DFT results

compound & symmetry & case & functional & result \\
\hline
TiAuAl & P-62m & on the lattice of TiIrAl & PBEsol & mean nearest-neighbor separation 2.616 Å; average nearest-neighbor distance at the 11-coordinate Au site 2.706 Å \\
CoPt3 & Pm-3m & +2.4% shear strain between [110] and [001] & r²SCAN & mean nearest-neighbor separation 2.714 Å; shortest bond length from Pt to its first coordination sphere 2.714 Å; longest Pt bond length in the first coordination shell 2.760 Å \\
Ba3CoO6 & C2/m, No. 12 & same cell size and shape as Ba3IrO6 & r²SCAN & mean nearest-neighbor separation 2.097 Å; average nearest-neighbor distance at the 6-coordinate Co site 1.863 Å \\
Pd2ReTi3 & P4/mmm, No. 123 & same cell size and shape as Ti3ReNi2 & r²SCAN & mean nearest-neighbor separation 2.606 Å; average nearest-neighbor distance at the 14-coordinate Pd site 2.810 Å \\